Simulation summary

HSE06 on r2SCAN geometries run on In-Zn-O in the amorphous phase (In:Zn at. ratio 1:2), H atom (neighbours Zn at 1.60 Å (which has 3 O), Zn at 1.69 Å (4 O); nearest O at 2.73 and 2.84 Å) at interstitial H (charge -1; as H on metal; nearest metals Zn at 1.6 Å, Zn at 1.7 Å, Zn at 3.2 Å, Zn at 3.2 Å and Zn at 3.2 Å) (remark: such values missed their lab check, which had only other elements; a learned potential made the glass; usually not the lowest form at this charge; the sign means little, as η is near 1) finished: ²H QCC (C_Q) = 0.052 MHz, quadrupolar asymmetry parameter η_Q = 0.93
r2SCAN+rVV10 run on HfO2(001) (monoclinic, fluorinated, bridging F: 7.6 nm⁻²), F atom (bonded to C; one of 2 alike) of intact adsorbed CHF3, coverage 0.95 per nm² (remark: one of several forms of this termination; the surface is metastable, as it has a lower form) finished: F–C bond length = 1.32 Å, vertical offset Δz from the highest non-H atom of the pre-adsorption surface = 3.0 Å
G0W0@ωB97X-D3(BJ)//ωB97X-D3(BJ) run on gaseous AuMe(CNMe), name: methyl(methyl isocyanide)gold (remark: not checked against measurements) finished: binding energy of occupied level 7 counted down from the HOMO, degenerate levels counted once = 15.9 eV, binding energy of occupied level 8 counted down from the HOMO, degenerate levels counted once = 17.3 eV, binding energy of occupied level 9 counted down from the HOMO, degenerate levels counted once = 19.4 eV, binding energy of occupied level 10 counted down from the HOMO, degenerate levels counted once = 20.6 eV, binding energy of occupied level 11 counted down from the HOMO, degenerate levels counted once = 25.9 eV, binding energy of occupied level 12 counted down from the HOMO, degenerate levels counted once = 30.9 eV
hybrid DFT (HSE06) run on Mn_Zr defect in a free-standing 1T-ZrSe2 monolayer (remark: such sites, shapes and spins missed their lab check) finished: total magnetic moment (spin only) in charge state +2 = 3 Bohr magnetons, d_min(Mn–Se) in charge state +2 = 2.50 Å, net Bader charge of Mn in the +2 charge state = 1.16 e